Calculated properties

With HSE06-D3(BJ)//r2SCAN+rVV10, we obtain for the reaction O-Ge(OEt)3* + Se(SiMe3)2 → O-Ge(OEt)2(Se(SiMe3))* + SiMe3(OEt) (ligand swap with a co-reactant; following O-H* + Ge(OEt)4 → O-Ge(OEt)3* + EtOH; the grafted Ge is bonded to one O of the surface) on α-cristobalite SiO2(101) slab with 4.9 single Si–OH groups per square nanometer of surface (simulation cell of area 1.63 nm²) (remark: not checked against measurements) an activation energy from the adsorbed state of 1.49 eV, a ΔETS (vs. separated reactants) of 0.63 eV, an Ea,rev (from adsorbed products) of 1.74 eV and an overall activation energy (maximum energy increase from any state to any later state, including desorption) of 1.49 eV. With HSE06-D3(BJ)//r2SCAN+rVV10 with a CCSD(T) cluster correction, we obtain for the etch step (*Ge)GeH3 + H2O(g) → *GeH + GeH3(OH)(g) (H2O breaking the last Ge-Ge back bond) on (111) surface of germanium with every outermost atom terminated by a single hydrogen atom (in-plane cell area of 1.25 nm²) (remark: r2SCAN+rVV10 missed its lab check on barriers) an activation energy from the adsorbed state of 1.82 eV, a ΔETS vs. isolated reactants of 1.71 eV, a reverse barrier height measured from the adsorbed product state of 1.40 eV and an overall activation energy (maximum energy rise from any state to any later state, desorption included) of 1.82 eV.